Simulation summary

PET-MAD (a learned potential) predicts that a Σ7(123) iridium grain boundary containing an interstitial chlorine impurity at site 1 has an average segregation energy per defect of -1.63 eV and an excess volume per unit grain boundary area of 1.22 angstrom.
CCSD(T) at the basis limit gives Al(OH) insertion into HOH₂Si-SH a binding energy (BE) of the intermediate complex of 28.49 kJ/mol, an insertion barrier height of 77.67 kJ/mol and a product energy relative to separated reactants of -102.89 kJ/mol.